Simulation summary

wurtzite AlN, zinc interstitial migration, net charge 0 by DFT-HSE06 (remark: this method missed its lab check) → diffusion barrier in the (0 0 1) plane 0.41 eV
stannite Cu₂ZnGeSe₄ (I4̄2m), aluminum incorporated on the zinc sublattice, under the most favorable growth conditions for the defect by r²SCAN with HSE06 band edges → formation energy (E_F = E_g/2) 0.42 eV